Q: What does PET-OMAD-S (machine-learned potential) give for In6As2PSb3 (P31m)?
A: The ΔE_f is -0.10 eV atom⁻¹.

Q: What does PBEsol give for As substituting for Sb in CaZn2Sb2 (P-3m1) (1 in 12)?
A: The substitution energy E_sub is -0.43 eV.

Q: What does HSE06 give for the (112̄0) surface of ordered Ga₀.₅Al₀.₅N (R3m) (6.3 Å thick film)?
A: The CBM depth below vacuum is 3.16 eV.

Q: What does PBEsol give for a neutral Sc interstitial (Scᵢ) in ScAl₂N₃ (P6₃mc) (calculated in a cell of 48 atoms)?
A: The total spin magnetic moment of the cell is 1 μ_B and the highest spin moment of any atom is 0.184 μ_B.

Task: estimate the PBE result for a neutral As vacancy (site 1 of 2) in Ga3PAs2 (P3m1) (24-atom cell, from the pure elements).
Answer: ΔE_f 2.88 eV

Q: What does PET-OMAD-S (machine-learned potential) give for ordered BaI₁.₂₅Cl₀.₇₅ (Pm)?
A: The ΔE_f is -2.19 eV atom⁻¹.

Q: What does rSCAN give for HfZr₂SnO₈ (P1̄)?
A: The directional harmonic mean hole mass ⟨1/m_h*⟩⁻¹ is 1.832 m0.

Q: What does PET-MAD-S 1.6 (machine-learned potential) give for a neutral Ti vacancy (V_Ti) (next to 4 C and 2 N) in Ti₂ZrCN₂ (I4mm) (supercell size: 30 atoms, reference: pure elements)?
A: The ΔE_f is 5.60 eV.

Q: What does LDA give for the neutral O interstitial (Oᵢ) in ordered Hf₀.₈Ti₀.₂N (I4/mmm) (calculated in a cell of 50 atoms)?
A: The N(E) within ~0.4 eV of E_F is 0.300 states/eV per atom.

Q: What does PBE give for the (001) surface of ordered Hf₀.₅Ti₀.₅O₂ (P2₁) (5.0 Å thick film) (remark: doubtful: it includes the strain energy of another functional's geometry)?
A: The surface energy per unit area is 2.42 J/m^2.

Task: estimate the LDA result for the (010) surface of InGa₅As₆ (Cm) (6.2 Å thick film).
Answer: ionisation energy 5.27 eV

Q: What does r2SCAN give for a Zn dopant on an In site (Zn_In) (4-fold site) in In₂GaAlO₆ (Cm) (sublattice concentration 1/6)?
A: The total spin magnetic moment of the cell is 1 μ_B and the highest spin moment of any atom is 0.138 μ_B.

Task: estimate the PET-OMAD-S (machine-learned potential) result for the (112̄0) surface of ordered Mg₀.₇₅Zn₀.₂₅O (R3̄m) (6.0 Å thick film).
Answer: surface energy per unit area 2.05 J/m^2

Q: What does MACE-MPA-0 (machine-learned potential) give for the (010) surface of Pd₃P (Pnma) (3.7 Å thick film)?
A: The surface energy per unit area is 1.18 J/m^2.

Task: estimate the PBE+D3(BJ) result for K₃NaBa₂Sn₂O₈ (P1) (remark: doubtful).
Answer: directional harmonic mean hole mass ⟨1/m_h*⟩⁻¹ 1.764 m0

Q: What does PET-MAD-S 1.6 (machine-learned potential) give for the (112̄0) surface of CrNbC₂ (P6̄m2) (8.7 Å thick film)?
A: The surface energy per unit area is 2.90 J/m^2.